formula  case  theory  remark  slab energy in excess of the bulk crystal and free HF at 0 K, divided by the total area of both surfaces [J m-2]  energy with respect to bulk wurtzite (P63mc) and gas-phase HF at 0 K [meV per cation]
free-standing wurtzite (P6_3mc) AlN(0001) slab with 6 cation layers  2×2 cell, with 1 × (F⁻ added on the positive face and H⁺ added on the negative face) per 33 Å² cell, faces named by its polarization as cut  LDA on r²SCAN+rVV10 geometries  not checked against measurements; the film left that phase as it relaxed, and what it became depends on the search  1.731  300.1